We ran PBEsol on HSE06 geometries on Y on Hf's site next to interstitial H in HfO2 (space group Pca21) (charge -1, spin 1/2, about C1 symmetry, nucleus: O with 4 Hf at 2.12 to 2.25 Å and 1 H at 2.32 Å, 2.32 Å from the atom with the most spin) (remark: this charge is never the stable one; the electron may be partly the host's own) and found that its isotropic ¹⁷O HFCC is -16.1 MHz, its anisotropic ¹⁷O hyperfine coupling constant b (A∥ = a + 2b) is -7.55 MHz, its e²qQ/h for ¹⁷O is -1.35 MHz and its ∫(ρ↑ − ρ↓) dV over the atom's Voronoi cell is 0.048 electrons.

We ran PBEsol on HSE06 geometries on C on Al's site next to Zr on Al's site in α-Al2O3 (space group R-3c) (charge +1, spin 1/2, about C3 symmetry, nucleus: O with 4 Al at 1.84 to 2.00 Å, 3.86 Å from the atom with the most spin, mean of 3 alike) (remark: this charge is never the stable one) and found that its isotropic ¹⁷O HFCC is -7.77 MHz, its anisotropic ¹⁷O hyperfine coupling constant b (A∥ = a + 2b) is -0.88 MHz, its e²qQ/h for ¹⁷O is 2.49 MHz and its ∫(ρ↑ − ρ↓) dV over the atom's Voronoi cell is 0.006 electrons.

We ran HSE06 hybrid DFT on nickel substituting for zirconium in monoclinic ZrO2 (space group P21/c) (charge +2, spin 1, about C1 symmetry, nucleus: O with 3 Zr at 2.15 to 2.23 Å, 2.57 Å from the atom with the most spin) (remark: a lower, rearranged state exists) and found that its isotropic ¹⁷O HFCC is -25.2 MHz, its anisotropic ¹⁷O hyperfine coupling constant b (A∥ = a + 2b) is -61.2 MHz, its e²qQ/h for ¹⁷O is -13.1 MHz, its ηQ is 0.03, its ∫(ρ↑ − ρ↓) dV over the atom's Voronoi cell is 0.793 electrons and its site-projected net spin of s character (PAW sphere) is 0.012 electrons.